Computed values

ZnO, sulfur–vacancy pair moving on the oxygen sublattice, path: the lowest for long-range travel within one plane, charge +2 / HSE06 hybrid DFT (remark: a rival form or path lies close; not checked against measurements) / migration volume (positive if pressure raises the barrier) -3.9 Å^3 / slope of migration energy vs. tensile biaxial strain in the (001) plane 77 meV/% / smallest signed change in migration barrier per unit tensile strain over all orientations, uniaxial stress along [100] -19 meV/% / highest change in migration barrier per unit tensile strain over all orientations, uniaxial stress along [100] 89 meV/%
bare 4H-SiC(11-20), reacted SiH2Cl2 (split into ClH2Si (on C and Si) and Cl (on Si)), coverage 0.93 per nm² / r²SCAN on r²SCAN+rVV10 geometries (remark: other products may be lower) / vacuum level (VL) shift due to the adsorbate, referenced to the adsorbate-free surface -0.42 eV
rutile TiO2, Rh_Ti defect, spin moment 2 μB at q = +1, 1 μB at q = 0, metastable structure at q = +1 and 0 / HISS (remark: depends on the cell's size) / configuration-coordinate difference ΔQ between the q = +1 and q = 0 equilibrium geometries 2.11 amu^½ Å / max. atomic displacement, +1/0 0.14 Å
Pd in No. 225, Br_i defect, Br absorbed from Br2 gas into its preferred site, coordinated to 6 Pd / r2SCAN meta-GGA (remark: not checked against measurements; run without spin, though r2SCAN would give the crystal moments; the small cell strains the interstitial, raising its energy) / solution energy without ZPE correction 3.93 eV / zero-point-corrected energy of solution ΔE_sol 3.97 eV
amorphous indium gallium zinc oxide with an atomic ratio of In:Ga:Zn = 10:1:1, O atom (bonded to 3 In and 1 Zn; 2.80 Å from the defect) at an O vacancy (charge 0; the missing O was bonded to 4 In; nearest metals In at 1.5 Å, In at 1.9 Å, In at 2.4 Å, In at 2.6 Å and In at 3.7 Å) / HSE06 on r²SCAN geometries (remark: such values missed their lab check; a learned potential made the glass; includes a lasting rearrangement of the glass; the sign means little, as η is near 1) / ¹⁷O quadrupolar coupling constant C_Q 2.30 MHz
an O vacancy near the interface of SiO2 on Si(001) (model 3), 0.4 Å into the amorphous SiO2 from interface 1 / r2SCAN meta-GGA (remark: one site in one model; one charge is only metastable; the same calculation in HSE06 missed its lab check) / trap energy ET − EV for the +2/0 transition, referenced to the Si valence band -1.34 eV / trap energy ET − EV for the +1/0 transition, referenced to the Si valence band -2.68 eV
the aqueous cleavage of the Si-Sb bond of Si(OH)3-SbH2 (a cluster model of antimony-doped silicon) by F⁻, 3 further explicit waters, etchant at 1 mol/L, associative path / ωB97M-V/C-PCM//B3LYP-D4 (remark: this method missed its lab check) / Gibbs free energy barrier at 25 °C (largest rise from the reactants or any preceding minimum) 36.9 kJ/mol / log10 of the Eyring rate constant per bond (s⁻¹) at 25 °C and 1 M etchant 6.3
gas-phase dissociative electron attachment e⁻ + TiH(vinyl)3 → Ti(vinyl)3⁻ (rearranged) + H / r²SCAN-D4//ωB97X-D3(BJ) (remark: not checked against measurements; a ground state's spin is unsure) / thermochemical threshold at 0 K 2.05 eV
amorphous indium gallium zinc oxide with an atomic ratio of In:Ga:Zn = 4:1:1, O atom (bonded to 3 In; 1.81 Å from the defect) at interstitial H (charge -1; as a hydroxyl; nearest metals In at 2.6 Å, In at 2.7 Å, In at 2.7 Å, In at 3.0 Å and In at 3.1 Å) / r2SCAN meta-GGA (remark: such values missed their lab check; a learned potential made the glass; it may ionize in a larger cell; metals trap two of the electrons, and in HSE06 such forms are almost never as stable as charge +1) / ¹⁷O quadrupolar coupling constant C_Q 3.71 MHz / asymmetry ηQ of the quadrupole coupling tensor 0.80
Si(100)-(2×1):Cl with one Cl on each dimer atom, etch step (*Si)2(*SiCl)SiCl + Br(g) → Si-Br-Si, with the radical bridging the two atoms whose bond has parted (Br• breaking the Si-Si dimer bond), surface area of 1.18 nm² per cell / r²SCAN+rVV10 (remark: this method missed its lab check on barriers; a barrierless path may exist; other bonds change too; semilocal DFT tends to lower or remove radicals' barriers; the path was followed in a higher electronic state; the saddle covers only part of the step) / activation energy from the adsorbed state 0.14 eV
cassiterite (SnO2), N_O defect, N↑ − N↓ equivalent to 0 μB at q = +5 and 1 μB at q = +4 / HSE06 hybrid DFT (remark: it has rearranged away from the named sites; the same atoms are lower as another defect; an unsure charge correction; such barriers missed their lab check, and real ones can be far lower) / electron capture barrier from Marcus theory (initial charge state +5) 0.14 eV / classical hole trapping barrier from configuration-coordinate potential energy curves, defect charge +4 before capture 0.26 eV / hole capture barrier from Marcus theory (initial charge state +4) 0.25 eV
amorphous ternary oxide containing gallium and zinc in a mole ratio of 1 to 5, O atom (neighbours Ga at 1.87 Å (which has 4 O), Zn at 1.91 Å (3 O), Zn at 2.07 Å (4 O), Zn at 2.10 Å (4 O); 2.84 Å from the defect) at an O vacancy (charge +2; the missing O was bonded to 4 Zn; nearest metals Zn at 1.9 Å, Zn at 2.4 Å, Zn at 2.7 Å, Zn at 2.8 Å and Ga at 3.1 Å), convolved with a 1 eV broadening function, energies calibrated on the observed peak of ZnO / r²SCAN with half a core hole (remark: such values missed their lab check; a learned potential made the glass; includes a lasting rearrangement of the glass) / O K-edge onset energy (σ = 0.25 Mb) 531.73 eV / center of mass of the O K-edge XAS spectrum between 528 and 548 eV 538.97 eV / O K-edge absorption peak energy (single peak) 537.4 eV